{"compound": "BaWN3", "space_group": "P1", "system": "neutral Ba vacancy (site 1 of 2), 30-atom cell", "method": "DSH", "remark": "doubtful", "theoretical widest gap near the Fermi level [eV]": 1.507}
{"compound": "monoclinic O₃W", "space_group": "P2₁/c", "system": "Al incorporated on the W sublattice (site 2 of 2), 1 out of 8", "lab value": "O3W (P21/c): band gap 2.7 eV (n-type)", "method": "hybrid DFT (HSE06)", "remark": "doubtful: the cell isn't fully relaxed", "theoretical widest gap near the Fermi level [eV]": 2.563, "theoretical gap between filled and empty levels [eV]": 2.563, "net spin moment of the cell [μB]": 3, "largest spin moment on one atom [μB]": 0.855}
{"compound": "chalcopyrite-type P₂SiZn", "system": "Ru incorporated on the Zn sublattice, 6.25% Ru-doped", "lab value": "undoped P2SiZn (I-42d): band gap 2.2 eV (approximate value)", "method": "r2SCAN+rVV10", "theoretical widest gap near the Fermi level [eV]": 0.404, "theoretical gap between filled and empty levels [eV]": 0.367}
{"compound": "Mg₂SSe", "space_group": "I4̄2d", "system": "I incorporated on the S sublattice, 10% I-doped", "method": "DFT (PBEsol)", "theoretical widest gap near the Fermi level [eV]": 2.751, "theoretical gap between filled and empty levels [eV]": 0.000}
{"compound": "AlAsGa₅P₅", "space_group": "P1", "system": "O incorporated on the P sublattice (site 4 of 5), 1 out of 10", "method": "optB88-vdW", "theoretical widest gap near the Fermi level [eV]": 0.435, "theoretical gap between filled and empty levels [eV]": 0.000}
{"compound": "BiIMnSe₂", "space_group": "C2/m", "system": "Si incorporated on the Bi sublattice, 16.7% Si-doped", "method": "hybrid DFT (HSE06)", "remark": "not the ground state; doubtful", "theoretical widest gap near the Fermi level [eV]": 1.445, "theoretical gap between filled and empty levels [eV]": 1.445}
{"compound": "RbK2LaI6", "space_group": "R3", "method": "PBE0", "theoretical widest gap near the Fermi level [eV]": 5.487, "theoretical gap between filled and empty levels [eV]": 5.487}
{"compound": "SnSi6C7", "space_group": "R3", "method": "hybrid DFT (HSE06)", "theoretical widest gap near the Fermi level [eV]": 2.355, "theoretical gap between filled and empty levels [eV]": 2.355}
{"compound": "kesterite Cu₂GeTe₄Zn", "system": "In incorporated on the Zn sublattice, 1 out of 4", "method": "hybrid DFT (HSE06)", "theoretical widest gap near the Fermi level [eV]": 0.325, "theoretical gap between filled and empty levels [eV]": 0.000}
{"compound": "Ba₂HN", "space_group": "R3m", "method": "B3LYP", "theoretical widest gap near the Fermi level [eV]": 2.785, "theoretical gap between filled and empty levels [eV]": 2.785}
{"compound": "NaAcFeH6", "space_group": "P3m1", "system": "neutral H interstitial, 27-atom cell", "method": "hybrid DFT (HSE06)", "theoretical widest gap near the Fermi level [eV]": 2.100, "theoretical gap between filled and empty levels [eV]": 0.000, "net spin moment of the cell [μB]": 1, "largest spin moment on one atom [μB]": 0.427}
{"compound": "AsBr₆Cs₂Na", "space_group": "Fm3̄m", "method": "hybrid DFT (HSE06)", "theoretical widest gap near the Fermi level [eV]": 3.206, "theoretical gap between filled and empty levels [eV]": 3.206}
{"compound": "PbZnTe2", "system": "neutral Pb vacancy in a sheet, 36-atom cell", "method": "HISS", "theoretical widest gap near the Fermi level [eV]": 1.180, "net spin moment of the cell [μB]": 2, "largest spin moment on one atom [μB]": 0.466}
{"compound": "BaCaMnTe3", "space_group": "Cmcm", "method": "AK13", "remark": "not the ground state", "theoretical widest gap near the Fermi level [eV]": 2.001, "theoretical gap between filled and empty levels [eV]": 2.001}
{"compound": "Hf₂Se₈TiZr", "system": "ultrathin sheet", "method": "TASK", "theoretical widest gap near the Fermi level [eV]": 0.906, "theoretical gap between filled and empty levels [eV]": 0.906}
{"compound": "LuSi2NbO8", "space_group": "I-4", "system": "neutral O vacancy (site 1 of 2), 60-atom cell", "method": "hybrid DFT (HSE06)", "theoretical widest gap near the Fermi level [eV]": 2.163, "theoretical gap between filled and empty levels [eV]": 1.996}